Computed values

r²SCAN+rVV10 predicts that P21/c-phase HfO$_2$ doped with molybdenum (12.5% of cation sites), charge-balanced by cation vacancies (6.25% of cation sites) (stress-free, one quasi-random Hf26Mo4O64 cell) has an effective coordination number of Mo of 4.5, a mean bond length of Mo of 1.853 Å, an effective coordination number of Hf of 6.6, a mean bond length of Hf of 2.117 Å, an effective coordination number of O of 2.9 and a mean bond length of O of 2.067 Å.

transition-state theory on r²SCAN+rVV10 predicts that (1-ethyl-1,4-cyclohexadiene)(ethylbenzene)ruthenium adsorbed on amorphous HfO$_2$ film surface with an areal OH density of 6.7/nm² (1.19 nm² cell) (remark: not checked against measurements; crowded by its periodic images; one patch of a glass that a learned potential made) has a Arrhenius activation energy of molecular desorption (250 °C) of 1.27 eV, a log10 of the prefactor of molecular desorption in s⁻¹ (250 °C) of 18.8, a log10 of the rate constant of molecular desorption in s⁻¹ (150 °C) of 3.7, a log10 of the rate constant of molecular desorption in s⁻¹ (250 °C) of 6.6, a log10 of the rate constant of molecular desorption in s⁻¹ (350 °C) of 8.5 and a log10 of the rate constant of molecular desorption in s⁻¹ (450 °C) of 9.9.

r²SCAN+rVV10 gives the reaction SiH2Cl2(g) → SiH2Cl* + Cl* (dissociative adsorption) at two bonded surface atoms (bare Ge and bare Ge) on hydrogen-passivated silicon (110) surface outside the reaction site (1.25 nm² cell) a Si-Ge distance at the transition state (a bond that the reaction forms) of 2.67 Å, a Cl-Ge distance at the transition state (a bond that the reaction forms) of 2.40 Å, a Si-Cl distance at the transition state (a bond that the reaction breaks) of 2.35 Å and a lower bound on the transition state's imaginary frequency of 129 cm-1.

r²SCAN predicts that an O atom (bonded to 2 In and 1 Ga; 3.12 Å from the defect) at interstitial H (charge -1; as H on metal; nearest metals Ga at 1.6 Å, In at 2.2 Å, Zn at 2.5 Å, In at 3.4 Å and Ga at 3.5 Å) in amorphous multicomponent oxide with In, Ga and Zn cations in a mole ratio of 1:1:4 (remark: such values missed their lab check; a learned potential made the glass; usually not the lowest form at this charge; includes a lasting rearrangement of the glass) has a quadrupole coupling C_Q of ¹⁷O of 4.24 MHz and a field-gradient asymmetry η of 0.65.

optB86b-vdW on r²SCAN geometries gives a Ta substitutional on Al in cubic Al$_3$Sc in #221 (remark: not checked against measurements) a solution energy (against bulk Ta and bulk Al) of 1.26 eV.

r²SCAN predicts that interstitial Co in Cu2O in Pn-3m has a Bader charge of the Co atom (defect charge +1) of 0.49 e.

PBEsol ΔSCF on r²SCAN+rVV10 geometries predicts that a surface N atom (bonded to H and Si, and to Hf of the adsorbate; 0.1 Å above the adsorbate-free surface's top heavy atom; one of 2 alike) beside the adsorbed product of the step N-H* + N-Hf(NMe2)3* → (N)2Hf(NMe2)2* + HNMe2 (earlier: Hf(NMe2)4 binds at N-H and loses NMe2 as HNMe2) on β-Si$_3$N$_4$ (0001) with surface densities of 6.0 nm⁻² for NH$_2$ and 6.0 nm⁻² for NH (coverage 0.67 per nm²) (remark: its lab check passed, but had no case like this; the product may have lower forms) has a core-level N 1s binding energy (from the vacuum level of the adsorbate-free surface, calibrated to one measured line) of 400.73 eV and a core-level N 1s binding-energy shift (relative to the substrate's own line) of 0.18 eV.

scalar-relativistic r²SCAN predicts that the potassium–lutetium neutral-atom pair in isolation (lowest electronic state found, classical scattering by the repulsive part of the potential, by centre-of-mass energy) (remark: not checked against measurements) has a momentum-transfer cross section (at 100 eV) of 4.30 Å², a momentum-transfer cross section (at 300 eV) of 2.59 Å², a momentum-transfer cross section (at 1000 eV) of 1.39 Å² and a momentum-transfer cross section (at 3000 eV) of 0.723 Å².

GGA-PBEsol gives MgO in the rock-salt structure with Be occupying 4 of the 16 Mg sites in the cell (one quasi-random cell, (001) film at +1% biaxial strain, space group P1, pseudocubic axes a ≤ b) (remark: not checked against measurements) a lattice constant a of 4.205 Å, a lattice constant b of 4.210 Å, a lattice constant c of 4.167 Å, a volume per formula unit of 18.42 Å³ and a largest deviation of a cell angle from 90° of 1.5 degrees.

optB88-vdW//r²SCAN+rVV10 predicts that MoO2Cl2 adsorbed on a full inhibitor layer of 3-hexyne (bound by hexyne → C6H9* + ½ H2; 3.3 per nm²) on bare Mo(110) surface (1.54 nm² cell) (remark: not checked against measurements; the adsorbed precursor is ionized, so this holds only at about one per cell) has a molecular adsorption energy (negative if bound) of -0.74 eV.

LAK on r²SCAN geometries predicts that a Ga atom (bonded to 4 O; 2.50 Å from the defect) at an O vacancy holding two H (charge +2; as one H on metal and a hydroxyl; the missing O was bonded to 2 In and 1 Ga; nearest metals Ga at 1.9 Å, In at 2.1 Å, In at 2.2 Å, Ga at 3.2 Å and Ga at 3.2 Å) in amorphous multicomponent oxide with In, Ga and Zn cations in a mole ratio of 1:3:2 (remark: such values missed their lab check; a learned potential made the glass) has a quadrupole coupling C_Q of ⁷¹Ga of -27.9 MHz.

RPBE on r²SCAN geometries predicts that the intrinsic-type stacking fault on the (111) plane of cubic Au in #225 (under 3% tensile strain along the plane's normal, counting the work against that constant stress) (remark: not checked against measurements) has a fault energy of 7.8 mJ/m².

PBE0-D3(BJ)//ωB97X-D3(BJ) gives the vapor-phase oxidative addition (OA) step RhCl(CO) + HI → RhHClI(CO) (remark: the same calculation in ωB97M-V missed its lab check on activation energies; part of the path wasn't followed, so the barrier may be higher) a transition-state enthalpy at 298 K (relative to the separated reactants, triplet path) of -22.8 kJ/mol.

HISS gives self-trapped holes (a peroxide at charge +2) in amorphous InGaZnO4 of low density (5.53 g/cm³) (remark: a learned potential made the glass; not checked against measurements, and a related check on crystals missed) a standard deviation over sites at the top of the valence band of the transition level (+2/0) of 0.18 eV and a standard deviation over sites at the top of the valence band of the transition level above valence band (+2/0) of 0.18 eV.

r²SCAN ΔSCF on HSE06 geometries predicts that an O atom (bonded to 2 Si at 1.63 to 1.65 Å with an angle of 133°; 3.0 Å from the defect's centre; 1.4 Å into the amorphous SiO2 from the interface) at a Si dangling bond (backed by three Si, a centre of the Pb family) with P in place of the Si (charge 0; 0.8 Å into the Si from the interface) in a stack of SiO$_2$ on (001) silicon (model 3) (remark: atoms' shifts narrowly missed their lab check; one small model of the interface) has a core-level O 1s binding-energy shift (relative to the mean line inside the amorphous SiO2 without the defect) of -0.79 eV.

transition-state theory on RPBE with PBEsol's prefactor predicts that a single Cu atom adsorbed on a two-monolayer pseudomorphic Cu film on Rh(111) (remark: not checked against measurements; the program warned about an electronic state; the added element's arrangement is assumed; only a scale, as the barrier is under 3 kT) has a rate per path of hopping in the easiest direction (25 °C) of 2.2e+11 s⁻¹, a rate per path of hopping in the easiest direction (100 °C) of 3.5e+11 s⁻¹, a rate per path of hopping in the easiest direction (250 °C) of 5.9e+11 s⁻¹ and a rate per path of hopping in the easiest direction (400 °C) of 7.9e+11 s⁻¹.